Simulation summary

With HSE, we obtain for a nanosheet of ReTe₂ an electron affinity of 3.55 eV.

Calculations on Ni_Ta in wolframite-type TaScO₄ (1 out of 4) with r2SCAN+rVV10 yield a total magnetization of the cell of 1 μB and a maximum local spin moment of 0.351 μB.

Calculations on neutral Y_Co (site 5 of 5) in Co₉Zr₂Y in R3m, #160 (36-atom supercell) with r²SCAN yield a near-Fermi-level density of states (DOS, window half-width ≈ 0.4 eV) of 0.981 states/eV per atom, a near-E_F spin polarization of -42.70 %, a total magnetization of the cell of 31.95 μB and a maximum local spin moment of 1.741 μB.

With MACE-MPA-0 (machine-learned potential), we obtain for PtLaMg in P4/nmm, #129 a Hill-averaged shear modulus G_H of 19.93 GPa, an E_Hill of 53.79 GPa, an elastic stiffness coefficient c11 of 82.11 GPa, an elastic stiffness coefficient c12 of 61.20 GPa, an elastic stiffness coefficient c13 of 49.85 GPa and an elastic stiffness coefficient c33 of 62.89 GPa.

Calculations on Al substituting for Zn (site 1 of 2) in Zn2SnGeN4 in I-4 (1 in 8) with GGA-PBEsol yield a substitution energy E_sub of -1.59 eV.

Calculations on CuBSe₂ (010) in Pna2₁, #33 (film thickness 7.3 Å) with HSE yield an E_vac − E_VBM of 5.82 eV.

With optB88-vdW, we obtain for a neutral Sn-on-Hf antisite in HfSnS2Te2 in P3m1 (24-atom cell, from the pure elements) a defect formation enthalpy ΔH_f of 3.50 eV.

With HSE, we obtain for InCoSc₃ (101̄0) in P6₃/mmc, #194 (film thickness 5.9 Å) (remark: doubtful: it includes the strain energy of another functional's geometry) a surface energy γ of 1.10 J/m².

Calculations on the (100) surface of PdAu3In2 in C2/m (17.8 Å film) with GGA-PBEsol yield an average distance from each atom to its closest neighbor of 2.765 angstrom, a film thickness t from the outermost nuclear positions of 17.22 angstrom and a shortest interatomic distance d_min of 2.648 angstrom.

Calculations on the (110) surface of Cs2TlRuF6 in Fm-3m (9.8 Å film) with r2SCAN+D3(BJ)-ATM yield an electron affinity of 3.72 eV.

With GGA-PBEsol, we obtain for a neutral Xe interstitial in BaMnZnF6 in P312 (27-atom cell) a calculated largest gap near E_F of 1.979 eV and a calculated HOMO-LUMO gap of 1.979 eV.

With GGA-PBEsol, we obtain for neutral V_Si (site 1 of 5) in Si₅Ge₃Sn₂ in Imm2, #44 (30-atom supercell, referenced to the pure elements) a defect formation enthalpy ΔH_f of 1.49 eV.